- hexagonal Ti₂TaAlC₂ (P6₃/mmc, #194): DFT-r2SCAN Fermi-level density of states 0.38 per eV per atom
- orthorhombic BaAg₄ (Fmmm, #69): DFT-r2SCAN Fermi-level density of states 0.23 per eV per atom
- monoclinic Ca₈Mg₂Ni (C2/m, #12): DFT-r2SCAN Fermi-level density of states 0.95 per eV per atom
- Ti3NbB4 (Pm): DFT-r2SCAN Fermi-level density of states 0.42 per eV per atom